| crystal | symmetry | case | theory | substitution energy [eV] |
|---|---|---|---|---|
| MgTa2O6 | P42/mnm | Re substituting for Ta, 1 in 8 | PET-OMat-S (machine-learned potential) | 5.60 |